Simulation summary

DFT (r2SCAN) gives FeUB₄ (Cmmm) a formation energy from the elements of -0.50 eV atom⁻¹.
DFT (r2SCAN) predicts that Tl2SrTa2O7 (I4/mmm) has a formation energy from the elements of -2.66 eV atom⁻¹.
DFT (r2SCAN) gives ScInS2 (R-3m) a formation energy from the elements of -1.50 eV atom⁻¹.
DFT (r2SCAN) predicts that Co₂V₂B₆H (Amm2) has a formation energy from the elements of -0.42 eV atom⁻¹.
DFT (r2SCAN) predicts that Rh3PbB (Pm-3m) has a formation energy from the elements of -0.23 eV atom⁻¹.
DFT (r2SCAN) gives Ni₂ThTb₂ (C2/m) a formation energy from the elements of -0.34 eV atom⁻¹.
DFT (r2SCAN) gives ScCo4B4 (I41/acd) a formation energy from the elements of -0.44 eV atom⁻¹.
DFT (r2SCAN) gives Mg₃NF₃ (Pm3̄m) a formation energy from the elements of -2.81 eV atom⁻¹.